Simulation summary

According to transition-state theory on r2SCAN+rVV10 (no better than guessing on published processes), the initial uptake of tetrakis(dimethylamido)zirconium with no inhibitor on bare Cu(111) as against amorphous SiO2 with 4.1 × 10¹⁴ OH/cm² (precursor pressure of 10 Pa) (remark: this method missed its lab check on sticking probabilities; first steps on ideal surfaces, not a film's selectivity; one patch of a glass that a learned potential made; the slab has a lower form; this approach missed its lab check on selectivity; uptake on Cu(111) may be too high; uptake on SiO2 may be too high) has a log10 of the uptake rate on Cu(111) over that on SiO2 (150 °C) of 0.0, a log10 of the uptake rate on Cu(111) over that on SiO2 (250 °C) of 0.0 and a log10 of the uptake rate on Cu(111) over that on SiO2 (350 °C) of 0.0.